Simulation summary

1. Si(111), with one H on each top Si atom, then modified (added HF: 1.7 per nm²), recoil ejection of H from the surface, kick along the outward normal to the H atom, which has 1 H-Si bond to the surface and is outermost, 1.15 nm² cell at 0 K, one trajectory after a recoil of 4.474 eV: r2SCAN molecular dynamics instantaneous Ek of H in the surface-normal direction at 1.88 fs 3.80 eV, instantaneous Ek of H in the surface-normal direction at 4.05 fs 2.40 eV, instantaneous Ek of H in the surface-normal direction at 6.83 fs 1.15 eV, instantaneous Ek of H in the surface-normal direction at 10.54 fs 0.59 eV, instantaneous Ek of H in the surface-normal direction at 16 fs 0.32 eV